We ran r2SCAN+rVV10 on the reaction O-H* + Ru(tmm)(CO)3 → O-Ru(CO)3(tmm·H)* (Ru(tmm)(CO)3 = tricarbonyl(trimethylenemethane)ruthenium) at a full inhibitor layer of methanesulfonic acid (bound by MeSO3H + OH* → CH3SO3* + H2O; 0.7 per nm²) on methylated amorphous SiO2 with 2.8 × 10¹⁴ Si-CH3/cm² and 1.4 × 10¹⁴ OH/cm² (SiOCH model) (cell footprint 1.45 nm²) (remark: not checked against measurements; one patch of a glass that a learned potential made; the slab may have a lower form) and found that its ETS − E(separated reactants) is 1.97 eV, its activation energy from the adsorbed state is 2.45 eV, its ETS(inhibited) − ETS(uninhibited), each at its best site is 1.52 eV and its ΔE_rxn (separated reactants → adsorbed products) is 0.94 eV.